compound	case	method	remark	common logarithm of the fraction of sites occupied by the intact molecule at equilibrium at 400 °C, disregarding reactions
bare W(110)	MoOCl4 adsorbed on a full inhibitor layer of butanal (bound by butanal → C4H7O* + ½ H2; 4.0 per nm²), 1.48 nm² cell, gas at 10 Pa	transition-state theory on r²SCAN+rVV10	not checked against measurements; it binds more strongly between the inhibitors; rates may be too high at low temperature; the adsorbed precursor is ionized, so this holds only at about one per cell; with estimated vibrations	-3.4